DFT results

| formula | space group | system | theory | remark | result |
|---|---|---|---|---|---|
| L10 AuCu | P4/mmm, No. 123 | - | LDA | - | density of states within about 0.4 eV of the Fermi energy 0.295 states/eV per atom |
| ordered AgCd₂In₀.₅Ga₀.₅Se₄ | Amm2, No. 38 | - | AM05 | doubtful: it includes the strain energy of another functional's geometry | ΔH_f -0.47 eV/atom |
| CaSn₃Se₄ | Pm3̄m, No. 221 | - | HSE06 | - | calculated energy band gap 0.00 eV |
| InSiS₃ | - | two-dimensional crystal | LDA | - | ionization energy 6.08 eV |